| crystal | symmetry | theory | atomic volume [Å^3/atom] |
|---|---|---|---|
| Hf$_{2}$Nb$_{2}$Pd | I4/mmm | DFT (r2SCAN) | 18.6 |
| FeRhIr | P3m1 | DFT (r2SCAN) | 13.5 |